Simulation summary

crystal; space group; functional; volume [Å³ per atom]
ScAlP2; P3m1; DFT-PBEsol; 22.9
monoclinic In2GaAlAs4; Cm, No. 8; DFT-PBE; 26.6
monoclinic IrCoGeSi; P21, No. 4; DFT-PBE; 13.1
InGaAsSb; P3m1; PET-MAD-S 1.6 (machine-learned potential); 28.8
tetragonal K5Sr2Sb3; I4/mmm, No. 139; PET-MAD-S 1.6 (machine-learned potential); 41.9
trigonal Ir2RhAl3; P-3m1, No. 164; MACE-MPA-0 (machine-learned potential); 13.6
ThCr2Si2-type BaRu2As2; I4/mmm; PET-MAD-S 1.6 (machine-learned potential); 21.5
InAlSb2; R3m; DFT-PBEsol; 31.9